Task: estimate the GLLB-SC result for monoclinic ordered WS₁.₇₅Te₀.₂₅ [Cm] (+1.6% strain applied along the [100] axis).
Answer: mean electron mass 0.64 electron masses

Task: estimate the optB88-vdW result for trigonal Ge₃Br₂I₄ [P-3m1].
Answer: mean electron mass 0.52 electron masses

Q: What does GFN1-xTB (tight binding) give for orthorhombic ordered Ge₀.₂Si₀.₈C [Imm2] (lattice fixed to that of SnSi₄C₅)?
A: The mean electron mass is 0.41 electron masses.

Q: What does PBEsol+D3(BJ) give for orthorhombic cesium strontium chloride [Cmcm] (+1.5% biaxial strain parallel to (100)) (remark: doubtful: it relaxed to a cell whose proportions differ from the given one's by over 8%)?
A: The mean electron mass is 0.67 electron masses.

Q: What does DFT-PBE give for tetragonal zirconium(IV) oxide [P4₂/nmc]?
A: The mean electron mass is 0.81 electron masses.

When unstrained InGaZnO4 (amorphous) is measured, the electron mass is 0.34 m_e.
Task: estimate the PBE+D3(BJ) result for rhombohedral indium gallium zinc oxide [R3m] (-0.75% biaxial strain parallel to (0001)).
Answer: mean electron mass 0.18 electron masses

Task: estimate the DFT-PBE result for monoclinic ordered In₀.₅Ga₁.₅O₃ [Cm] (+4.5% biaxial strain parallel to (010)).
Answer: mean electron mass 0.18 electron masses

Q: What does DFT-PBEsol give for trigonal lithium strontium orthosilicate [P3₁21]?
A: The mean electron mass is 0.60 electron masses.

Task: estimate the PW91 result for rhombohedral MgPbZn₃S₅ [R3m].
Answer: mean electron mass 1.02 electron masses

Measurements on SiO2 (amorphous) find an electron mass of 0.5 m_e (film, tunnelling effective mass, thermally grown thin oxide, Fowler-Nordheim tunnelling).
Task: estimate the SCAN result for high quartz (silicon(IV) oxide).
Answer: mean electron mass 0.52 electron masses

Q: What does PBE+D3(BJ) give for monoclinic Al₅PAs₂Sb₂ [Cm]?
A: The mean electron mass is 0.36 electron masses.

Q: What does DFT (LDA) give for SnZnO2 [P4mm]?
A: The mean electron mass is 0.47 electron masses.

Task: estimate the r²SCAN+D3(BJ) result for CsCl-type CsAu [Pm-3m] (+1.2% uniaxial strain along [001]) (remark: doubtful).
Answer: mean electron mass 0.26 electron masses

Task: estimate the DFT-r2SCAN result for trigonal ordered Cd₀.₂Zn₀.₈S [P3m1].
Answer: mean electron mass 0.23 electron masses

Task: estimate the DFT-PBE result for Ba2AgSb [Fm-3m] (+1% biaxial strain in the (110) plane) (remark: doubtful: the gap is so narrow that the bands may be inverted).
Answer: mean electron mass 0.15 electron masses

Task: estimate the DFT (LDA) result for monoclinic Li₂MnO₃ (remark: doubtful).
Answer: mean electron mass 3.31 electron masses

Q: What does revPBE+D3 give for monoclinic ordered Ga₀.₅Al₀.₅N [Cm]?
A: The mean electron mass is 0.24 electron masses.

Task: estimate the rev-vdW-DF2 result for hexagonal WMoSe₂Te₂ [P-6m2] (+1.2% biaxial strain parallel to (0001)).
Answer: mean electron mass 0.67 electron masses

Task: estimate the DFT-PBEsol result for rhombohedral ordered Sc₀.₈In₀.₂N [R-3m].
Answer: mean electron mass 0.36 electron masses

Task: estimate the DFT-r2SCAN result for K2PbGeO4 [C2].
Answer: mean electron mass 1.24 electron masses

Q: What does optB88-vdW give for trigonal Ga₃Al₃P₂As₄ [P3m1] (+2.25% shear, axes [1-100] and [0001])?
A: The mean electron mass is 0.10 electron masses.

Q: What does DFT-PBEsol give for Ga4InN5 [R-3m] (+1% biaxial strain in the (0001) plane, other dimensions held)?
A: The mean electron mass is 0.22 electron masses.

In experiments on Nb2O5 (phase not stated), the electron mass is 3 m_e (density-of-states).
Q: What does DFT-r2SCAN give for Nb2O5 [Pbam] (remark: doubtful)?
A: The mean electron mass is 1.06 electron masses.

Task: estimate the DFT-PBE result for rhombohedral YSc₅In₂N₈ [R3m] (+3% strain applied along the [11-20] axis) (remark: doubtful).
Answer: mean electron mass 0.53 electron masses